{"compound": "monoclinic hafnium(IV) oxide", "system": "Si_Hf–S_O complex, charge 0, on the O site with 4 Hf at 2.14 to 2.25 Å, atom: Hf with 6 O at 2.02 to 2.24 Å and 1 S at 2.50 Å, 2.5 Å from the defect", "method": "r2SCAN", "Bader charge of Hf (ground state) [e]": 2.59, "change in the Bader charge of Hf (from the perfect crystal) [e]": -0.06}